v2-sregTM predicts that Li substituting for Mg in Rb2NaMgF6 (Fm-3m) (1 in 4) has a density of states within about 0.4 eV of the Fermi level of 1.531 states/eV per atom.

r²SCAN gives a Sn substitutional on Te in 1T-platinum ditelluride (site fraction 1/18) a density of states within about 0.4 eV of the Fermi level of 0.325 states/eV per atom.

HSE06 predicts that the neutral C vacancy in YMnC2 (yttrium manganese carbide) (#194) (32-atom simulation cell) has a density of states within about 0.4 eV of the Fermi level of 0.222 states/eV per atom, a spin polarisation near the Fermi level of -14.97 % and a largest spin moment on one atom of 3.528 μB.

HSE03 predicts that an As substitutional on Au in Ni-Au-Sn compound Ni2AuSn4 (#166) (site fraction 1/4) has a density of states within about 0.4 eV of the Fermi level of 0.321 states/eV per atom.

HSE12s gives Ca4GaP (calcium gallium phosphide) (#123) a density of states within about 0.4 eV of the Fermi level of 0.319 states/eV per atom.

HSE12 gives the neutral Pd vacancy in Ru-Pt-Pd compound RuPt4Pd (#123) (54-atom simulation cell) a density of states within about 0.4 eV of the Fermi level of 0.803 states/eV per atom.

vdW-DF2 predicts that a neutral As self-interstitial in Te3As4 (#12) (42-atom simulation cell) has a density of states within about 0.4 eV of the Fermi level of 0.326 states/eV per atom.

HSE06 predicts that VTa4NbC6 (P3m1) has a density of states within about 0.4 eV of the Fermi level of 0.278 states/eV per atom.

v2-sregTM gives the Ca-Ag-Al-Ga compound Ca2Ag2Al3Ga3 (#5) a density of states within about 0.4 eV of the Fermi level of 0.328 states/eV per atom.

r²SCAN+D3(BJ) predicts that the neutral Te vacancy in La6IrTe2 (lanthanum iridium telluride) (#157) (27-atom simulation cell) has a density of states within about 0.4 eV of the Fermi level of 1.049 states/eV per atom.

PBEsol predicts that Ti substituting for La in La2FeZnO6 (R-3) (1 in 8) has a density of states within about 0.4 eV of the Fermi level of 0.391 states/eV per atom, a spin polarisation near the Fermi level of -72.77 %, a net spin moment of the cell of 13 μB and a largest spin moment on one atom of 2.850 μB.

r²SCAN+SOC predicts that the Y-Pt-Pd-In compound YPtPdIn (#186) has a density of states within about 0.4 eV of the Fermi level of 0.516 states/eV per atom.

LDA predicts that the Mn-Rh-Pd compound MnRh2Pd6 (#12) (remark: not the ground state) has a density of states within about 0.4 eV of the Fermi level of 1.438 states/eV per atom, a spin polarisation near the Fermi level of 17.93 % and a largest spin moment on one atom of 3.531 μB.

r²SCAN predicts that the Sc-Hf-Zr compound Sc8Hf2Zr (#2) has a density of states within about 0.4 eV of the Fermi level of 1.465 states/eV per atom.

HSE06 gives a neutral Zr self-interstitial in Zr-Rh-Al compound ZrRhAl2 (#123) (32-atom simulation cell) a density of states within about 0.4 eV of the Fermi level of 0.390 states/eV per atom.

r²SCAN+SOC gives the Ta-Nb compound Ta3Nb4 (#139) a density of states within about 0.4 eV of the Fermi level of 1.347 states/eV per atom.

PBEsol predicts that Y8C3NS4 (#166) has a density of states within about 0.4 eV of the Fermi level of 0.145 states/eV per atom.

r²SCAN+D3(BJ)-ATM+SOC predicts that Mo12Ir2PtAl (Pmm2) has a density of states within about 0.4 eV of the Fermi level of 0.844 states/eV per atom.

HSE06 predicts that the neutral Ta vacancy in TaNb3C2N2 (#187) (32-atom simulation cell) has a density of states within about 0.4 eV of the Fermi level of 0.274 states/eV per atom.

r²SCAN predicts that neutral Mn on the Ir site in Mn-Ir-Pt compound MnIrPt2 (#123) (32-atom simulation cell) has a density of states within about 0.4 eV of the Fermi level of 0.742 states/eV per atom, a spin polarisation near the Fermi level of 2.85 % and a largest spin moment on one atom of 4.089 μB.

mBEEF gives a neutral In-on-Au antisite in ScAuIn5 (P4/mmm) (28-atom cell) a density of states within about 0.4 eV of the Fermi level of 0.412 states/eV per atom.

HSE06 predicts that the Sr-Ir-Pt-Ga compound Sr2IrPt3Ga4 (#115) has a density of states within about 0.4 eV of the Fermi level of 0.333 states/eV per atom.

PBEsol predicts that Ba3Pt4Sn4 (I-42m) has a density of states within about 0.4 eV of the Fermi level of 0.625 states/eV per atom.

LDA gives O substituting for B in CrB4 (Immm) (1 in 24) a density of states within about 0.4 eV of the Fermi level of 0.235 states/eV per atom.

r²SCAN+D4 predicts that a neutral Mg-on-Ga antisite in SrMg2AuGa (I4mm) (25-atom cell) has a density of states within about 0.4 eV of the Fermi level of 0.516 states/eV per atom.

PBEsol gives a neutral Sn self-interstitial in SnSi3 (tin silicide) (#12) (32-atom simulation cell) a density of states within about 0.4 eV of the Fermi level of 0.236 states/eV per atom.

HSE06 predicts that an In substitutional on Si in YRh4Si2 (yttrium rhodium silicide) (#136) (site fraction 1/8) has a density of states within about 0.4 eV of the Fermi level of 0.431 states/eV per atom.

r²SCAN predicts that the Sc-Ni-Cu compound ScNi2Cu4 (#139) has a density of states within about 0.4 eV of the Fermi level of 0.636 states/eV per atom.

HSE06 predicts that a Cu substitutional on Pd (site 2 of 3) in Lu-Pd compound Lu3Pd4 (#148) (site fraction 1/16) has a density of states within about 0.4 eV of the Fermi level of 0.395 states/eV per atom.

r²SCAN+rVV10 predicts that a Se substitutional on O in BaLaO (barium lanthanum oxide) (#129) (site fraction 1/8) (remark: doubtful: a reported test of magnetic order or of stability may not show what is said of it) has a density of states within about 0.4 eV of the Fermi level of 0.998 states/eV per atom.

r²SCAN-L gives the Ti-Cu-Al compound Ti7Cu3Al4 (#99) a density of states within about 0.4 eV of the Fermi level of 0.956 states/eV per atom.

r²SCAN+D3(BJ)-ATM predicts that Ti3Pd4Ag (Pmma) has a density of states within about 0.4 eV of the Fermi level of 0.708 states/eV per atom, a spin polarisation near the Fermi level of 18.06 % and a largest spin moment on one atom of 0.694 μB.